Calculated properties

According to r2SCAN with half a core hole, an O atom (of a hydroxyl; neighbours In at 2.27 Å (which has 5 O), In at 2.28 Å (5 O), In at 2.29 Å (6 O); H at 0.967 Å; 0.97 Å from the defect) at interstitial H (charge +1; as a hydroxyl; nearest metals In at 2.5 Å, Ga at 2.6 Å, In at 2.7 Å, In at 2.7 Å and In at 2.7 Å) in amorphous In-Ga-Zn oxide (In:Ga:Zn = 3:1:1) (1 eV broadening, energy scale calibrated to ZnO's measured peak) (remark: such values missed their lab check; a learned potential made the glass) has an onset of the O K-edge absorption (where the cross-section reaches 0.25 Mb) of 533.05 eV, a centroid of the O K-edge absorption (over 528 to 548 eV) of 539.88 eV, a peak energy of the O K-edge absorption (1st of 3 peaks) of 535.2 eV, a peak energy of the O K-edge absorption (2nd of 3 peaks) of 538.6 eV and a peak energy of the O K-edge absorption (3rd of 3 peaks) of 542.3 eV.
According to r2SCAN with a full core hole, an O atom (neighbours Zn at 1.94 Å (which has 4 O), Ga at 1.98 Å (5 O), Zn at 2.08 Å (4 O), Ga at 2.15 Å (5 O); 2.52 Å from the defect) at an O vacancy (charge +2; the missing O was bonded to 1 In and 2 Zn; nearest metals Zn at 2.0 Å, In at 2.0 Å, Zn at 2.1 Å, Ga at 3.5 Å and In at 3.7 Å) in amorphous indium gallium zinc oxide with an atomic ratio of In:Ga:Zn = 1:2:1 (smeared by 1 eV, energy axis anchored to the peak position measured for ZnO) (remark: such values missed their lab check; a learned potential made the glass; includes a lasting rearrangement of the glass) has an onset of the O K-edge absorption (where the cross-section reaches 0.25 Mb) of 532.11 eV, a centroid of the O K-edge absorption (over 528 to 548 eV) of 538.40 eV, a peak energy of the O K-edge absorption (1st of 2 peaks) of 534.3 eV and a peak energy of the O K-edge absorption (2nd of 2 peaks) of 538.0 eV.
According to r2SCAN with half a core hole, an O atom (of a hydroxyl; neighbours In at 2.18 Å (which has 6 O), In at 2.25 Å (6 O); H at 0.967 Å; 0.97 Å from the defect) at interstitial H (charge +1; as a hydroxyl; nearest metals In at 2.7 Å, In at 2.8 Å, In at 3.0 Å, Ga at 3.2 Å and Ga at 3.3 Å) in amorphous InGaZnO4 of low density (5.53 g/cm³) (1 eV broadening, energy scale calibrated to ZnO's measured peak) (remark: such values missed their lab check; a learned potential made the glass; includes a lasting rearrangement of the glass) has an onset of the O K-edge absorption (where the cross-section reaches 0.25 Mb) of 532.80 eV, a centroid of the O K-edge absorption (over 528 to 548 eV) of 539.74 eV, a peak energy of the O K-edge absorption (1st of 2 peaks) of 536.0 eV and a peak energy of the O K-edge absorption (2nd of 2 peaks) of 540.1 eV.
According to r2SCAN with a full core hole, an O atom (neighbours Zn at 1.97 Å (which has 4 O), Zn at 2.03 Å (5 O), In at 2.21 Å (6 O), In at 2.22 Å (6 O); 3.74 Å from the defect) at an O vacancy (charge +2; the missing O was bonded to 3 In; nearest metals In at 2.1 Å, In at 2.3 Å, In at 2.9 Å, Zn at 2.9 Å and Zn at 3.1 Å) in amorphous In-Zn oxide (In:Zn = 1:5) (1 eV broadening, energy scale calibrated to ZnO's measured peak) (remark: such values missed their lab check; a learned potential made the glass; includes a lasting rearrangement of the glass) has an onset of the O K-edge absorption (where the cross-section reaches 0.25 Mb) of 531.59 eV, a centroid of the O K-edge absorption (over 528 to 548 eV) of 538.41 eV, a peak energy of the O K-edge absorption (1st of 3 peaks) of 533.7 eV, a peak energy of the O K-edge absorption (2nd of 3 peaks) of 537.0 eV and a peak energy of the O K-edge absorption (3rd of 3 peaks) of 539.1 eV.
At the LAK with a full core hole on r2SCAN geometries level, an O atom (neighbours Zn at 1.83 Å (which has 3 O), Zn at 1.87 Å (4 O), Zn at 1.89 Å (4 O)) in Ga-Zn-O in the amorphous phase (Ga:Zn at. ratio 2:1) (quenched, defect-free, sample ID 6, 1 eV broadening applied, energy calibrant: measured ZnO peak) (remark: such values missed their lab check; a learned potential made the glass) shows an onset of the O K-edge absorption (where the cross-section reaches 0.25 Mb) of 531.66 eV, a centroid of the O K-edge absorption (over 528 to 548 eV) of 538.86 eV, a peak energy of the O K-edge absorption (1st of 3 peaks) of 535.3 eV, a peak energy of the O K-edge absorption (2nd of 3 peaks) of 538.4 eV and a peak energy of the O K-edge absorption (3rd of 3 peaks) of 545.7 eV.
According to r2SCAN with half a core hole, an O atom (neighbours In at 2.21 Å (which has 5 O), In at 2.29 Å (5 O), In at 2.31 Å (5 O), In at 2.39 Å (5 O); 1.84 Å from the defect) at an O vacancy (charge +2; the missing O was bonded to 4 In and 1 Zn; nearest metals In at 2.3 Å, In at 2.3 Å, Zn at 2.4 Å, In at 2.4 Å and In at 2.5 Å) in In-Zn-O in the amorphous phase (In:Zn at. ratio 2:1) (smeared by 1 eV, energy axis anchored to the peak position measured for ZnO) (remark: such values missed their lab check; a learned potential made the glass) has an onset of the O K-edge absorption (where the cross-section reaches 0.25 Mb) of 530.82 eV, a centroid of the O K-edge absorption (over 528 to 548 eV) of 537.75 eV, a peak energy of the O K-edge absorption (1st of 2 peaks) of 532.6 eV and a peak energy of the O K-edge absorption (2nd of 2 peaks) of 537.5 eV.
At the r2SCAN with half a core hole level, an O atom (neighbours Zn at 1.99 Å (which has 5 O), In at 2.18 Å (5 O), In at 2.24 Å (5 O), In at 2.26 Å (6 O)) in amorphous indium gallium zinc oxide with an atomic ratio of In:Ga:Zn = 2:1:2 (quenched, defect-free, sample ID 6, 1 eV broadening applied, energy calibrant: measured ZnO peak) (remark: such values missed their lab check; a learned potential made the glass) shows an onset of the O K-edge absorption (where the cross-section reaches 0.25 Mb) of 531.17 eV, a centroid of the O K-edge absorption (over 528 to 548 eV) of 538.46 eV, a peak energy of the O K-edge absorption (1st of 3 peaks) of 533.4 eV, a peak energy of the O K-edge absorption (2nd of 3 peaks) of 539.5 eV and a peak energy of the O K-edge absorption (3rd of 3 peaks) of 546.4 eV.
At the r2SCAN with half a core hole level, an O atom (neighbours Zn at 1.97 Å (which has 4 O), In at 2.14 Å (5 O), Zn at 2.20 Å (4 O), In at 2.29 Å (6 O)) in amorphous indium gallium zinc oxide with an atomic ratio of In:Ga:Zn = 2:1:3 (quenched, defect-free, sample ID 4, 1 eV broadening applied, energy calibrant: measured ZnO peak) (remark: such values missed their lab check; a learned potential made the glass) shows an onset of the O K-edge absorption (where the cross-section reaches 0.25 Mb) of 530.88 eV, a centroid of the O K-edge absorption (over 528 to 548 eV) of 538.13 eV, a peak energy of the O K-edge absorption (1st of 2 peaks) of 533.1 eV and a peak energy of the O K-edge absorption (2nd of 2 peaks) of 538.0 eV.
According to LAK with a full core hole on r2SCAN geometries, the O atom (of those within 4 Å) whose 1s level changes most at an O vacancy (charge 0) in In-Zn-O in the amorphous phase (In:Zn at. ratio 1:2) (remark: such values missed their lab check; a learned potential made the glass; some sites may ionize in a larger cell; some sites aren't minima in HSE06; some sites include a lasting rearrangement of the glass) has an onset of the O K-edge absorption (where the cross-section reaches 0.25 Mb, with 1 eV broadening, calibrated to ZnO's measured peak, mean over 26 sites) of 531.40 eV, an onset of the O K-edge absorption (where the cross-section reaches 0.25 Mb, with 1 eV broadening, calibrated to ZnO's measured peak, lowest of 26 sites) of 530.84 eV, an onset of the O K-edge absorption (where the cross-section reaches 0.25 Mb, with 1 eV broadening, calibrated to ZnO's measured peak, highest of 26 sites) of 532.02 eV, a scatter (1σ) of the onset of the O K-edge absorption (over 26 sites) of 0.34 eV, an onset of the O K-edge absorption (where the cross-section reaches 0.25 Mb, with 1 eV broadening, calibrated to ZnO's measured peak, mean over the 8 sites where it's bonded to 2 In and 2 Zn) of 531.21 eV and an onset of the O K-edge absorption (where the cross-section reaches 0.25 Mb, with 1 eV broadening, calibrated to ZnO's measured peak, mean over the 3 sites where it's bonded to 1 In and 2 Zn) of 531.25 eV.
According to r2SCAN with half a core hole, an O atom (neighbours Ga at 1.84 Å (which has 4 O), Ga at 1.92 Å (4 O), Zn at 1.97 Å (4 O), Zn at 2.42 Å (5 O)) in Ga-Zn-O in the amorphous phase (Ga:Zn at. ratio 1:2) (quenched, defect-free, sample ID 1, 1 eV broadening applied, energy calibrant: measured ZnO peak) (remark: such values missed their lab check; a learned potential made the glass) has an onset of the O K-edge absorption (where the cross-section reaches 0.25 Mb) of 532.81 eV, a centroid of the O K-edge absorption (over 528 to 548 eV) of 539.14 eV, a peak energy of the O K-edge absorption (1st of 2 peaks) of 535.5 eV and a peak energy of the O K-edge absorption (2nd of 2 peaks) of 541.5 eV.
According to r2SCAN with half a core hole, an O atom (neighbours Zn at 1.95 Å (which has 4 O), Zn at 1.98 Å (4 O), In at 2.13 Å (5 O), Zn at 2.21 Å (4 O); 2.35 Å from the defect) at an O vacancy (charge +2; the missing O was bonded to 2 In and 2 Zn; nearest metals In at 2.2 Å, Zn at 2.5 Å, Zn at 2.5 Å, Zn at 2.9 Å and Zn at 3.2 Å) in amorphous indium gallium zinc oxide with an atomic ratio of In:Ga:Zn = 5:1:6 (smeared by 1 eV, energy axis anchored to the peak position measured for ZnO) (remark: such values missed their lab check; a learned potential made the glass; includes a lasting rearrangement of the glass) has an onset of the O K-edge absorption (where the cross-section reaches 0.25 Mb) of 531.52 eV, a centroid of the O K-edge absorption (over 528 to 548 eV) of 538.24 eV, a peak energy of the O K-edge absorption (1st of 3 peaks) of 534.6 eV, a peak energy of the O K-edge absorption (2nd of 3 peaks) of 536.7 eV and a peak energy of the O K-edge absorption (3rd of 3 peaks) of 546.9 eV.
At the LAK with a full core hole on r2SCAN geometries level, an O atom (neighbours Ga at 1.82 Å (which has 4 O), Zn at 2.05 Å (4 O), Zn at 2.12 Å (5 O), In at 2.18 Å (5 O); 2.57 Å from the defect) at an O vacancy (charge 0; the missing O was bonded to 2 In and 1 Ga; nearest metals In at 1.7 Å, In at 1.8 Å, Ga at 2.4 Å, In at 3.0 Å and Ga at 3.4 Å) in amorphous indium gallium zinc oxide with an atomic ratio of In:Ga:Zn = 3:2:1 (smeared by 1 eV, energy axis anchored to the peak position measured for ZnO) (remark: such values missed their lab check; a learned potential made the glass) shows an onset of the O K-edge absorption (where the cross-section reaches 0.25 Mb) of 532.07 eV, a centroid of the O K-edge absorption (over 528 to 548 eV) of 538.56 eV, a peak energy of the O K-edge absorption (1st of 2 peaks) of 536.0 eV and a peak energy of the O K-edge absorption (2nd of 2 peaks) of 545.9 eV.
At the LAK with a full core hole on r2SCAN geometries level, the mean spectrum of 8 random O atoms in amorphous indium gallium zinc oxide with an atomic ratio of In:Ga:Zn = 1:3:6 (quenched, defect-free, sample ID 8, 1 eV broadening applied, energy calibrant: measured ZnO peak) (remark: such values missed their lab check; a learned potential made the glass) shows an onset of the O K-edge absorption (where the cross-section reaches 0.25 Mb) of 532.04 eV, a centroid of the O K-edge absorption (over 528 to 548 eV) of 538.52 eV and a peak energy of the O K-edge absorption (the only peak) of 534.8 eV.
According to r2SCAN with a full core hole, an O atom (neighbours Ga at 1.89 Å (which has 4 O), Zn at 1.92 Å (4 O), In at 2.08 Å (5 O)) in amorphous indium gallium zinc oxide with an atomic ratio of In:Ga:Zn = 1:1:2 (quenched, defect-free, sample ID 5, 1 eV broadening applied, energy calibrant: measured ZnO peak) (remark: such values missed their lab check; a learned potential made the glass) has an onset of the O K-edge absorption (where the cross-section reaches 0.25 Mb) of 531.91 eV, a centroid of the O K-edge absorption (over 528 to 548 eV) of 538.60 eV, a peak energy of the O K-edge absorption (1st of 2 peaks) of 534.6 eV and a peak energy of the O K-edge absorption (2nd of 2 peaks) of 537.2 eV.
At the LAK with a full core hole on r2SCAN geometries level, an O atom (neighbours In at 2.05 Å (which has 4 O), In at 2.15 Å (5 O), In at 2.25 Å (5 O), In at 2.38 Å (6 O); 2.63 Å from the defect) at an O vacancy (charge +2; the missing O was bonded to 2 In and 2 Zn; nearest metals Zn at 2.3 Å, In at 2.4 Å, In at 2.4 Å, Zn at 2.7 Å and In at 3.8 Å) in amorphous In-Zn oxide (In:Zn = 5:1) (1 eV broadening, energy scale calibrated to ZnO's measured peak) (remark: such values missed their lab check; a learned potential made the glass) shows an onset of the O K-edge absorption (where the cross-section reaches 0.25 Mb) of 530.96 eV, a centroid of the O K-edge absorption (over 528 to 548 eV) of 538.19 eV, a peak energy of the O K-edge absorption (1st of 3 peaks) of 532.9 eV, a peak energy of the O K-edge absorption (2nd of 3 peaks) of 538.2 eV and a peak energy of the O K-edge absorption (3rd of 3 peaks) of 540.8 eV.
According to LAK with a full core hole on r2SCAN geometries, the mean spectrum of 8 random O atoms in In-Ga-O in the amorphous phase (In:Ga at. ratio 1:2) (quenched, defect-free, sample ID 3, 1 eV broadening applied, energy calibrant: measured ZnO peak) (remark: such values missed their lab check; a learned potential made the glass) has an onset of the O K-edge absorption (where the cross-section reaches 0.25 Mb) of 531.90 eV, a centroid of the O K-edge absorption (over 528 to 548 eV) of 538.62 eV, a peak energy of the O K-edge absorption (1st of 2 peaks) of 534.5 eV and a peak energy of the O K-edge absorption (2nd of 2 peaks) of 537.4 eV.
According to r2SCAN with half a core hole, an O atom (neighbours Ga at 1.80 Å (which has 4 O), Ga at 1.83 Å (5 O), Zn at 2.07 Å (4 O)) in amorphous Ga-Zn oxide (Ga:Zn = 5:1) (defect-free, quenched sample 4, 1 eV broadening, energy scale calibrated to ZnO's measured peak) (remark: such values missed their lab check; a learned potential made the glass) has an onset of the O K-edge absorption (where the cross-section reaches 0.25 Mb) of 532.62 eV, a centroid of the O K-edge absorption (over 528 to 548 eV) of 539.39 eV, a peak energy of the O K-edge absorption (1st of 5 peaks) of 534.4 eV, a peak energy of the O K-edge absorption (2nd of 5 peaks) of 536.2 eV, a peak energy of the O K-edge absorption (3rd of 5 peaks) of 538.9 eV and a peak energy of the O K-edge absorption (4th of 5 peaks) of 540.5 eV.
According to r2SCAN with a full core hole, an O atom (neighbours Ga at 1.80 Å (which has 4 O), Ga at 1.83 Å (4 O), Ga at 1.92 Å (5 O)) in amorphous-phase Ga$_2$O$_3$ (quenched, defect-free, sample ID 5, 1 eV broadening applied, energy calibrant: measured ZnO peak) (remark: such values missed their lab check; a learned potential made the glass) has an onset of the O K-edge absorption (where the cross-section reaches 0.25 Mb) of 533.02 eV, a centroid of the O K-edge absorption (over 528 to 548 eV) of 539.21 eV, a peak energy of the O K-edge absorption (1st of 4 peaks) of 535.1 eV, a peak energy of the O K-edge absorption (2nd of 4 peaks) of 537.0 eV, a peak energy of the O K-edge absorption (3rd of 4 peaks) of 539.8 eV and a peak energy of the O K-edge absorption (4th of 4 peaks) of 543.5 eV.
At the LAK with a full core hole on r2SCAN geometries level, the mean spectrum of 8 random O atoms in amorphous indium gallium zinc oxide with an atomic ratio of In:Ga:Zn = 10:1:1 (quenched, defect-free, sample ID 7, 1 eV broadening applied, energy calibrant: measured ZnO peak) (remark: such values missed their lab check; a learned potential made the glass) shows an onset of the O K-edge absorption (where the cross-section reaches 0.25 Mb) of 531.41 eV, a centroid of the O K-edge absorption (over 528 to 548 eV) of 538.37 eV, a peak energy of the O K-edge absorption (1st of 2 peaks) of 533.3 eV and a peak energy of the O K-edge absorption (2nd of 2 peaks) of 538.5 eV.
According to r2SCAN with half a core hole, an O atom (neighbours Ga at 1.91 Å (which has 4 O), Zn at 1.98 Å (4 O), In at 2.12 Å (6 O), In at 2.24 Å (5 O)) in amorphous indium gallium zinc oxide with an atomic ratio of In:Ga:Zn = 1:4:1 (quenched, defect-free, sample ID 7, 1 eV broadening applied, energy calibrant: measured ZnO peak) (remark: such values missed their lab check; a learned potential made the glass) has an onset of the O K-edge absorption (where the cross-section reaches 0.25 Mb) of 532.58 eV, a centroid of the O K-edge absorption (over 528 to 548 eV) of 538.92 eV, a peak energy of the O K-edge absorption (1st of 3 peaks) of 534.1 eV, a peak energy of the O K-edge absorption (2nd of 3 peaks) of 535.4 eV and a peak energy of the O K-edge absorption (3rd of 3 peaks) of 538.1 eV.
At the LAK with a full core hole on r2SCAN geometries level, the O atom (of those within 4 Å) whose 1s level changes most at an O vacancy (charge +2) in amorphous indium gallium zinc oxide with an atomic ratio of In:Ga:Zn = 2:3:1 (remark: such values missed their lab check; a learned potential made the glass; some sites include a lasting rearrangement of the glass) shows an onset of the O K-edge absorption (where the cross-section reaches 0.25 Mb, with 1 eV broadening, calibrated to ZnO's measured peak, mean over 36 sites) of 531.92 eV, an onset of the O K-edge absorption (where the cross-section reaches 0.25 Mb, with 1 eV broadening, calibrated to ZnO's measured peak, lowest of 36 sites) of 530.18 eV, an onset of the O K-edge absorption (where the cross-section reaches 0.25 Mb, with 1 eV broadening, calibrated to ZnO's measured peak, highest of 36 sites) of 532.88 eV, a scatter (1σ) of the onset of the O K-edge absorption (over 36 sites) of 0.56 eV, an onset of the O K-edge absorption (where the cross-section reaches 0.25 Mb, with 1 eV broadening, calibrated to ZnO's measured peak, mean over the 8 sites where it's bonded to 2 In and 1 Ga) of 531.59 eV and an onset of the O K-edge absorption (where the cross-section reaches 0.25 Mb, with 1 eV broadening, calibrated to ZnO's measured peak, mean over the 5 sites where it's bonded to 2 In, 1 Ga and 1 Zn) of 531.78 eV.
According to LAK with a full core hole on r2SCAN geometries, an O atom (neighbours Ga at 1.93 Å (which has 6 O), Ga at 2.02 Å (5 O), In at 2.22 Å (6 O), In at 2.23 Å (6 O); 3.0 Å from the defect) at an O vacancy (charge +2; the missing O was bonded to 2 In and 1 Ga; nearest metals Ga at 2.0 Å, In at 2.2 Å, In at 2.6 Å, In at 3.0 Å and Ga at 3.4 Å) in In-Ga-O in the amorphous phase (In:Ga at. ratio 2:1) (smeared by 1 eV, energy axis anchored to the peak position measured for ZnO) (remark: such values missed their lab check; a learned potential made the glass) has an onset of the O K-edge absorption (where the cross-section reaches 0.25 Mb) of 531.91 eV, a centroid of the O K-edge absorption (over 528 to 548 eV) of 538.75 eV, a peak energy of the O K-edge absorption (1st of 3 peaks) of 533.0 eV, a peak energy of the O K-edge absorption (2nd of 3 peaks) of 534.4 eV and a peak energy of the O K-edge absorption (3rd of 3 peaks) of 539.6 eV.
According to r2SCAN with a full core hole, an O atom (neighbours Ga at 1.83 Å (which has 4 O), Zn at 1.94 Å (4 O), In at 2.11 Å (5 O); 3.02 Å from the defect) at an O vacancy (charge +2; the missing O was bonded to 1 In, 2 Ga and 1 Zn; nearest metals Ga at 2.1 Å, Ga at 2.3 Å, In at 2.7 Å, Ga at 3.0 Å and Zn at 3.0 Å) in amorphous indium gallium zinc oxide with an atomic ratio of In:Ga:Zn = 2:1:1 (smeared by 1 eV, energy axis anchored to the peak position measured for ZnO) (remark: such values missed their lab check; a learned potential made the glass; includes a lasting rearrangement of the glass) has an onset of the O K-edge absorption (where the cross-section reaches 0.25 Mb) of 531.80 eV, a centroid of the O K-edge absorption (over 528 to 548 eV) of 538.48 eV, a peak energy of the O K-edge absorption (1st of 3 peaks) of 534.1 eV, a peak energy of the O K-edge absorption (2nd of 3 peaks) of 538.6 eV and a peak energy of the O K-edge absorption (3rd of 3 peaks) of 546.6 eV.
At the r2SCAN with a full core hole level, an O atom (neighbours Zn at 1.98 Å (which has 4 O), Zn at 2.10 Å (4 O), In at 2.20 Å (6 O), In at 2.31 Å (5 O)) in In-Zn-O in the amorphous phase (In:Zn at. ratio 1:1) (quenched, defect-free, sample ID 5, 1 eV broadening applied, energy calibrant: measured ZnO peak) (remark: such values missed their lab check; a learned potential made the glass) shows an onset of the O K-edge absorption (where the cross-section reaches 0.25 Mb) of 531.67 eV, a centroid of the O K-edge absorption (over 528 to 548 eV) of 538.17 eV, a peak energy of the O K-edge absorption (1st of 3 peaks) of 533.4 eV, a peak energy of the O K-edge absorption (2nd of 3 peaks) of 538.4 eV and a peak energy of the O K-edge absorption (3rd of 3 peaks) of 544.2 eV.